Simulation summary

## orthorhombic TiMnO4 (space group Cmmm, no. 65)
PBE results
remark: doubtful: the gap is so narrow that the bands may be crossed or inverted
computed band gap Eg: 0.0 eV